{"formula": "Pb6STe5", "sg": "P-3m1", "xc": "r2SCAN", "theoretical Eg^dir [eV]": 0.948}
{"formula": "Ga3VO7", "sg": "R3m", "case": "+2% biaxial strain in the (11-20) plane", "xc": "PBEsol+U", "theoretical Eg^dir [eV]": 3.576}
{"formula": "Y2Ga3N5", "sg": "Imm2", "xc": "HSE06", "theoretical Eg^dir [eV]": 1.994, "harmonic mean of the directional hole effective masses [m_e]": 0.842}
{"formula": "CsH2I", "sg": "Pmmn", "xc": "HSE06", "theoretical Eg^dir [eV]": 5.488}
{"formula": "Ca2Mg2AsS2Cl", "sg": "Imm2", "xc": "HSE06", "theoretical Eg^dir [eV]": 2.816}
{"formula": "Cs2CoS2F", "sg": "P-3m1", "case": "+2.25% uniaxial strain along [0001]", "xc": "HSE06", "theoretical Eg^dir [eV]": 2.280, "strain energy [meV/atom]": 3.231, "uniaxial stress (tension positive) [GPa]": 2.086}
{"formula": "YScIn2N4", "sg": "Cm", "xc": "HSE06", "theoretical Eg^dir [eV]": 2.318}
{"formula": "In4GaP2Sb3", "sg": "R3m", "xc": "B3PW91", "theoretical Eg^dir [eV]": 0.220}